Simulation summary

* 2H-CSi (P6_3mc, hexagonal): PET-MAD-S 1.6 (machine-learned potential) energy relative to the R3m structure 10.66 meV/atom